Calculated properties

RaAg2SnS4 (Ama2) by DFT (r2SCAN) => density 5.31 g/cm³, energy above competing phases 15 meV/atom, cohesive energy 3.66 eV/atom
InCo2Zr2 (P4/mbm) by DFT (r2SCAN) => density 7.91 g/cm³, energy above competing phases 1 meV/atom, cohesive energy 4.99 eV/atom, states at Fermi level 0.74 per eV per atom
GdLa23O31Cl8F (Cm) by DFT (r2SCAN) => density 5.39 g/cm³, energy above competing phases 49 meV/atom, cohesive energy 6.60 eV/atom
Cu2Mg22MnO28 (C2/m) by r2SCAN+U => density 3.76 g/cm³, energy above competing phases 34 meV/atom
Ac3BC2N (P2/m) by DFT (r2SCAN) => density 8.70 g/cm³, energy above competing phases 33 meV/atom, cohesive energy 5.83 eV/atom, states at Fermi level 0.31 per eV per atom
Zn2Ca6As2Se5 (R-3m) by r2SCAN+rVV10 => density 4.22 g/cm³, energy above competing phases 1 meV/atom, cohesive energy 4.24 eV/atom
La3InTh2N4 (P63/mmc) by DFT (r2SCAN) => density 8.36 g/cm³, energy above competing phases 86 meV/atom, cohesive energy 5.93 eV/atom, states at Fermi level 0.51 per eV per atom
V3Al8MgO16 (P1) by r2SCAN+U => density 4.02 g/cm³, energy above competing phases 41 meV/atom